formula & symmetry & system & theory & remark & highest Γ-point phonon frequency [cm⁻¹] \\
\hline
Hg1 Mg3 S4 & P-43m, no. 215 & +3% (110) biaxial strain, out-of-plane dimension fixed & DFT (PBEsol) & without LO-TO splitting & 310 \\
A15 Nb3Sn & Pm-3n, no. 223 & under uniaxial strain of +2% in the [111] direction, other dimensions fixed & r2SCAN meta-GGA & without LO-TO splitting & 200 \\
Cs2 I4 In1 Na1 & P2/m, no. 10 & (001) biaxial strain, ε = +1% & r2SCAN meta-GGA & without LO-TO splitting & 103 \\
Au3AgZn4 & R-3m & +1.12% shear strain between [0001] and [11-20] & r2SCAN meta-GGA & without LO-TO splitting & 159 \\